Computed values

Crystal; Symmetry; Theory; Remark; Wiedemann–Franz electronic thermal conductivity at 300 K [W/(m K)]; Bulk-to-shear modulus ratio; P-wave velocity V_P [km s⁻¹]; Shear wave velocity [km s⁻¹]; Debye velocity [km s⁻¹]; Debye temperature θ_D [K]; Glass limit of κ_lat [W/(m K)]
Sc3PtGa2Al3; P-62m; r2SCAN; metallic, and in good metals electrons carry most of the heat; 24; 1.34; 6.18; 3.78; 4.17; 477; 1.1
YPt8P2; C2/m; r2SCAN; metallic, and in good metals electrons carry most of the heat; 22; 3.66; 4.11; 1.84; 2.07; 244; 0.68
BaRh6Si4; P-6m2; r2SCAN; metallic, and in good metals electrons carry most of the heat; 26; 2.22; 5.88; 3.12; 3.49; 420; 1.1
α-Ta5Si3; I4/mcm; r2SCAN; metallic, and in good metals electrons carry most of the heat; 9.9; 1.58; 5.72; 3.35; 3.71; 440; 1.1